First-principles data

| Formula | Space group | System | Functional | Remark | Result | observed |
|---|---|---|---|---|---|---|
| Al5Ni4 | No. 2 | - | PBEsol | - | E_f -0.53 eV/atom | - |
| LiPd2Pt | No. 123 | on the lattice of MgPtPd2 | PBEsol | - | bulk modulus K 114 GPa | - |
| bcc Fe | No. 229 | +2% biaxial strain in the (110) plane | OFR2 | - | electronic density of states near the Fermi level (within about 0.2 eV) 0.900 states/eV per atom; average vF 4.044 10⁵ m/s; spin polarisation near the Fermi level 44.49 %; largest atomic spin magnetic moment 2.218 Bohr magnetons; average of the two in-plane principal stresses (tension taken as positive) 6.180 GPa | unstrained Fe (Im-3m): ordered moment 2.18 μB (for Fe, spin moment, 3d plus 4s, neutron diffraction) |
| Hf6TaZr | No. 38 | - | MACE-MPA-0 (machine-learned potential) | doubtful: it relaxed to a cell whose proportions differ from the given one's by over 8% | volume per atom 22.1 A^3/atom | - |
| Ag2AuPd4 | No. 71 | - | r²SCAN | - | E_f -0.07 eV/atom | - |
| ZrMo3V2N6 | P3m1 | - | r²SCAN+rVV10 | - | calculated bandgap 0.00 eV | - |
| CoNi3Ti4 | No. 2 | P-1 order with 38% unlike pairs | r²SCAN | - | E_f -0.38 eV/atom | - |
| LaCmBr3Cl3 | No. 174 | - | HSE06 | - | largest atomic spin magnetic moment 6.788 Bohr magnetons | - |
| WC-type NTa | - | -3.6% biaxial strain in the (10-10) plane | HSE06 | - | energy difference ΔE with respect to the unstrained lattice 82.04 meV/atom; average of the two in-plane principal stresses (tension taken as positive) -36.38 GPa | - |
| C3S8 | No. 2 | - | PET-OMat-S+D3(BJ) (machine-learned potential) | - | frequency of the lowest Γ-point optical mode (negative values denote imaginary frequencies) 33.66 cm^-1 | - |
| C4H9PO4S | Pc | +2% uniaxial strain along [001] | r²SCAN+rVV10 | - | hole effective mass mh* harmonically averaged over directions 1.815 m₀ | - |
| Pb2CoSbO6 | Fm-3m | - | WC | doubtful: it includes the strain energy of another functional's geometry | E_f -1.16 eV/atom | - |
| Ag4HfSc3 | No. 123 | - | MACE-MPA-0 (machine-learned potential) | without LO-TO splitting | maximum zone-center phonon frequency (no LO-TO splitting) 175 cm^-1 | - |
| Mg2Ti5 | No. 12 | - | r²SCAN | - | average Mg-site bond length (12 nearest neighbors) 2.959 Å | - |
| AuBrCuI | No. 156 | - | QSGW | - | calculated bandgap 1.86 eV | - |
| CoIrSi | No. 129 | - | MACE-MPA-0 (machine-learned potential) | - | GH 82.17 GPa; Young's modulus (Voigt–Reuss–Hill average) 220.8 GPa; elastic stiffness coefficient c11 306.9 GPa; elastic stiffness coefficient c12 221.2 GPa; elastic stiffness coefficient c13 165.0 GPa; elastic stiffness coefficient c33 407.8 GPa | - |